compound	space group	case	theory	remark	result
InGaSeTe	P3m1	-	GGA-PBE	-	near-Fermi-level density of states (DOS, window half-width ≈ 0.2 eV) 0.309 states/eV per atom; ⟨v_F⟩ 6.395 10⁵ m/s
Na-Cd-Pb compound Na2CdPb	#216	-	r2SCAN+SOC	-	near-Fermi-level density of states (DOS, window half-width ≈ 0.2 eV) 0.116 states/eV per atom
TaWCN	#25	+1.5% axial strain in the [001] direction	rev-vdW-DF2	-	near-Fermi-level density of states (DOS, window half-width ≈ 0.2 eV) 0.092 states/eV per atom; strain energy per atom 4.340 meV/atom; uniaxial tensile stress (negative in compression) 8.666 GPa
Zr2N	P42/mnm	-	AM05	-	near-Fermi-level density of states (DOS, window half-width ≈ 0.2 eV) 0.514 states/eV per atom
Sn5GeSi2	Cm	-	r2SCAN meta-GGA	-	near-Fermi-level density of states (DOS, window half-width ≈ 0.2 eV) 0.013 states/eV per atom
Ta2HfSi6 (tantalum hafnium silicide)	#21	using the Ta2VSi6 cell parameters	GGA-PBE	-	near-Fermi-level density of states (DOS, window half-width ≈ 0.2 eV) 0.203 states/eV per atom
Rb2Cu2Cl3Br3	#8	+1% axial strain in the [100] direction	GGA-PBEsol	-	near-Fermi-level density of states (DOS, window half-width ≈ 0.2 eV) 0.667 states/eV per atom
HfNb2CN2	P3m1	+1.5% biaxial strain in the (0001) plane	DFT-LDA	-	near-Fermi-level density of states (DOS, window half-width ≈ 0.2 eV) 0.393 states/eV per atom; strain energy per atom 7.368 meV/atom; mean biaxial stress (tension positive) 7.705 GPa
Hf4CN3	#65	+1% (001) biaxial strain	GGA-PBE	-	near-Fermi-level density of states (DOS, window half-width ≈ 0.2 eV) 0.275 states/eV per atom; strain energy per atom 3.892 meV/atom; mean biaxial stress (tension positive) 5.093 GPa
Au-Cu-Al compound Au2CuAl	#119	-	GGA-PBEsol	-	near-Fermi-level density of states (DOS, window half-width ≈ 0.2 eV) 0.251 states/eV per atom; ⟨v_F⟩ 9.319 10⁵ m/s; shear modulus (VRH average) 31.36 GPa; Young's modulus E in the Hill approximation 88.33 GPa; C11 184.5 GPa; C12 174.5 GPa
VMoN2 (vanadium molybdenum nitride)	#194	+1.6% biaxial strain in (0001), no Poisson relaxation	GGA-PBE	-	near-Fermi-level density of states (DOS, window half-width ≈ 0.2 eV) 0.331 states/eV per atom; strain energy per atom 10.98 meV/atom; mean biaxial stress (tension positive) 11.54 GPa
CaHfNi2C2	P-4m2	-1% biaxial strain in the (001) plane	GGA-PBE	-	near-Fermi-level density of states (DOS, window half-width ≈ 0.2 eV) 0.484 states/eV per atom; strain energy per atom 3.556 meV/atom; mean biaxial stress (tension positive) -3.962 GPa
B8 AlP	-	-	r2SCAN meta-GGA	-	near-Fermi-level density of states (DOS, window half-width ≈ 0.2 eV) 0.119 states/eV per atom; E − E_WZ 311.8 meV/atom
cubic perovskite SrNbO3	#221	+0.5% (001) biaxial strain	r2SCAN meta-GGA	-	near-Fermi-level density of states (DOS, window half-width ≈ 0.2 eV) 0.245 states/eV per atom; strain energy per atom 0.664 meV/atom; mean biaxial stress (tension positive) 1.893 GPa
Cu2PbNP	P4/mmm	-	GGA-PBE	-	near-Fermi-level density of states (DOS, window half-width ≈ 0.2 eV) 0.663 states/eV per atom
La-Au compound LaAu	#63	+1% (001) biaxial strain	r2SCAN meta-GGA	-	near-Fermi-level density of states (DOS, window half-width ≈ 0.2 eV) 0.701 states/eV per atom; ⟨v_F⟩ 4.696 10⁵ m/s; strain energy per atom 1.298 meV/atom; mean biaxial stress (tension positive) 0.709 GPa
Co2P2S3Se3	#146	-	DFT-LDA	-	near-Fermi-level density of states (DOS, window half-width ≈ 0.2 eV) 0.193 states/eV per atom
ordered W0.5Mo0.5O3	#123	-	GGA-PBE	-	near-Fermi-level density of states (DOS, window half-width ≈ 0.2 eV) 0.069 states/eV per atom
TiNbO4 (titanium niobium oxide)	#65	shear strain of +2.25% between the [001] and [010] directions	DFT-LDA	-	near-Fermi-level density of states (DOS, window half-width ≈ 0.2 eV) 0.561 states/eV per atom
Co3Mn2S2 (cobalt manganese sulfide)	#166	-3% (0001) biaxial strain	GGA-PBEsol	-	near-Fermi-level density of states (DOS, window half-width ≈ 0.2 eV) 0.769 states/eV per atom; spin polarization P close to the Fermi level 67.02 %; maximum site-projected spin moment 3.409 μB; strain energy per atom 19.17 meV/atom; mean biaxial stress (tension positive) -8.770 GPa
ScNbS2Se2	#156	-	PBE+D3(BJ)	-	near-Fermi-level density of states (DOS, window half-width ≈ 0.2 eV) 0.930 states/eV per atom
SnCuO2 (tin copper oxide)	#99	-	rVV10	doubtful	near-Fermi-level density of states (DOS, window half-width ≈ 0.2 eV) 0.359 states/eV per atom
Ca6AuMg	C2/m	-	GGA-PBE	-	near-Fermi-level density of states (DOS, window half-width ≈ 0.2 eV) 1.159 states/eV per atom
Ag-Cu compound AgCu2	#164	-	GGA-PBEsol	-	near-Fermi-level density of states (DOS, window half-width ≈ 0.2 eV) 0.287 states/eV per atom; ⟨v_F⟩ 11.29 10⁵ m/s
In-Sn compound InSn	#221	-	revPBE	-	near-Fermi-level density of states (DOS, window half-width ≈ 0.2 eV) 0.555 states/eV per atom; ⟨v_F⟩ 12.49 10⁵ m/s
ScBN2	#25	using the GaBN2 cell parameters	r2SCAN+rVV10	-	near-Fermi-level density of states (DOS, window half-width ≈ 0.2 eV) 0.117 states/eV per atom
PbNaO2 (lead sodium oxide)	#123	-	r2SCAN meta-GGA	-	near-Fermi-level density of states (DOS, window half-width ≈ 0.2 eV) 0.165 states/eV per atom; ⟨v_F⟩ 8.199 10⁵ m/s
HfTe2 (hafnium telluride)	#164	-	r2SCAN+rVV10	-	near-Fermi-level density of states (DOS, window half-width ≈ 0.2 eV) 0.151 states/eV per atom; ⟨v_F⟩ 3.717 10⁵ m/s
alpha-Ti	P63/mmc	-	GGA-PBE	-	near-Fermi-level density of states (DOS, window half-width ≈ 0.2 eV) 1.093 states/eV per atom; ⟨v_F⟩ 2.707 10⁵ m/s
FeSe	-	sheet	r2SCAN meta-GGA	doubtful	near-Fermi-level density of states (DOS, window half-width ≈ 0.2 eV) 0.675 states/eV per atom
TaW2Ge3Si3	#8	-	GGA-PBEsol	-	near-Fermi-level density of states (DOS, window half-width ≈ 0.2 eV) 0.252 states/eV per atom
La-Mn-Ga compound LaMnGa2	#123	-	DFT-LDA	-	near-Fermi-level density of states (DOS, window half-width ≈ 0.2 eV) 0.997 states/eV per atom; spin polarization P close to the Fermi level -40.03 %; maximum site-projected spin moment 2.936 μB